Computed values

Task: estimate the HSE06 result for a substitutional H on an O site in amorphous indium zinc oxide (In/Zn = 2/1) (6 sites averaged, 3 In around the site) (remark: a learned potential made the glass; not checked against measurements; the RPA puts such levels lower in energy; leaves out sites that trap nothing; some of its traps are shallow in r2SCAN, and may ionise in a larger cell).
Answer: transition level below conduction band (+1/-1) -0.95 eV and transition level below conduction band (+1/-1, after any downhill hop at each charge) -1.19 eV

Q: What does r2SCAN give for the 12 Zn atoms in amorphous InGaZnO_x (In/Ga/Zn molar ratio 4/1/1) (melt-quench model no. 3, without defects) (remark: not checked against measurements; a learned potential made the glass)?
A: The mean initial-state Zn 1s binding-energy shift (of the 9 bonded to 4 O, relative to the mean of all) is 0.01 eV and the mean initial-state Zn 1s binding-energy shift (of the 3 bonded to 5 O, relative to the mean of all) is -0.03 eV.

Task: estimate the LDA result for wurtzite AlN with Nd on 25% of the cation sites (stress-free, one quasi-random Al36Nd12N48 cell) (remark: not checked against measurements).
Answer: lattice constant a 3.278 Å and lattice constant c 5.184 Å

Q: What does r2SCAN+rVV10 give for one Fe atom on free-standing monolayer 1H-WSe2 with two Se vacancies, one in each face and as close as they can be (where it lands, in a periodic sheet of 79 atoms)?
A: The highest filled level relative to the vacuum (on the atom's side) is -4.42 eV and the lowest empty level relative to the vacuum (on the atom's side) is -4.02 eV.

Task: estimate the HSE06-D3//r2SCAN+rVV10 result for 2,2,6,6-tetramethyl-3,5-heptanedione (enol) adsorbed on hydroxylated monoclinic ZrO2(-111), with 4.5 bridging OH per nm² (coverage 0.56 per nm², reacted: split into C11H19O2 (on Zr) and H (on O), 1 O-H bond opened) (remark: not checked against measurements; other products may be lower).
Answer: reactive adsorption energy from the gas (negative if exothermic) -2.09 eV

Task: estimate the PBE0-D4//rev-vdW-DF2 result for solid Co(C8H12)(C9H7) (C8H12 has SMILES CC1=C(C)C(C)=C1C, C9H7 has SMILES c1cc[c-]2cccc2c1) (molecular solid, space group P21, 2 formula units in the primitive cell) (remark: the same calculation in rev-vdW-DF2 missed its lab check on differences between like compounds).
Answer: static sublimation energy (no vibrations) 94.7 kJ/mol, sublimation enthalpy at 298 K 88.9 kJ/mol and D4 dispersion part of the static sublimation energy 105.4 kJ/mol

Q: What does HSE06 on r2SCAN+rVV10 geometries give for 2H-WS2 (P63/mmc) with Ta on 3.12% of the W sites (5.7×10²⁰ cm⁻³) (bulk layered crystal, periodic array of neutral dopants, at the undoped r2SCAN+rVV10 lattice, no spin-orbit coupling) (remark: this method missed its lab check)?
A: The optical effective mass of the holes is 0.702 m_e and the unscreened plasma energy is 1.06 eV.

Q: What does r2SCAN ΔSCF on HSE06 geometries give for an O atom (bonded to 3 Al at 1.78 to 1.93 Å; 2.6 Å into the amorphous Al2O3 from the interface) in a stack of Al$_2$O$_3$ on the As-terminated (001) face of GaAs (remark: atoms' shifts narrowly missed their lab check; one small model of the interface)?
A: The core-level O 1s binding-energy shift (relative to the mean line inside the amorphous Al2O3) is 0.02 eV.

Task: estimate the r2SCAN-D4/SMD//B3LYP-D4 result for the oxidation of the Ge–Ge bond in the germanium cluster model GeH(GeH$_3$)$_2$–GeH$_3$ by peracetic acid in aqueous solution (single-step oxidation in 1 M etchant, 3 extra water molecules treated explicitly) (remark: this method missed its lab check; the change with temperature is unreliable; B3LYP-D4 and ωB97M-V disagree, so the saddle may be misplaced; ωB97M-V's barriers for Ge and SiGe are far above those from measured etch rates).
Answer: log10 of the Eyring rate per bond in s⁻¹ (80 °C, 1 mol/L of etchant) -1.9

Q: What does HSE06 give for C on O's site in alpha-quartz SiO2 (space group P3221) (charge 0, spin 1, about C1 symmetry, nucleus: O with 2 Si at 1.61 to 1.62 Å, 2.73 Å from the atom with the most spin)?
A: The isotropic ¹⁷O hyperfine coupling a is -12.3 MHz, the axial ¹⁷O hyperfine coupling b (A∥ = a + 2b) is -2.12 MHz, the quadrupole coupling eQVzz/h of ¹⁷O is -5.11 MHz, the field-gradient asymmetry η is 0.19, the net spin on the atom (in its Voronoi cell) is 0.033 electrons and the net s spin on the atom (in its PAW sphere) is 0.003 electrons.

Q: What does LAK on r2SCAN geometries give for an In atom (with a share of the trapped electrons; neighbours O at 2.15, 2.29, 2.32 and 2.40 Å; nearest metal Zn at 2.73 Å; 2.06 Å from the defect) at an O vacancy (charge 0; the missing O was bonded to 2 In, 1 Ga and 1 Zn; nearest metals In at 2.1 Å, Zn at 2.2 Å, In at 2.3 Å, Ga at 2.4 Å and Zn at 3.3 Å) in amorphous InGaZnO$_4$ (a-InGaZnO$_4$) (remark: such values missed their lab check, which had only other elements; a learned potential made the glass)?
A: The quadrupole coupling C_Q of ¹¹⁵In is -289 MHz and the field-gradient asymmetry η is 0.29.

Task: estimate the r2SCAN result for a Zn atom (neighbours O at 1.91, 1.94 and 1.96 Å; nearest metal Zn at 2.97 Å; 2.37 Å from the defect) at an O vacancy (charge +1; the missing O was bonded to 4 Zn; nearest metals Zn at 1.9 Å, Zn at 2.1 Å, Zn at 2.3 Å, Zn at 2.4 Å and Zn at 3.4 Å) in amorphous In-Zn mixed oxide with a molar In-to-Zn ratio of 1:3 (remark: not checked against measurements; a learned potential made the glass; the structure isn't a minimum in HSE06; it may ionize in a larger cell; the isotropic part lacks core polarization; this form is never the stable one in HSE06).
Answer: isotropic ⁶⁷Zn hyperfine coupling 19.7 MHz, principal ⁶⁷Zn hyperfine value (smallest in size) 17.2 MHz, principal ⁶⁷Zn hyperfine value (middle in size) 17.9 MHz and principal ⁶⁷Zn hyperfine value (largest in size) 24.1 MHz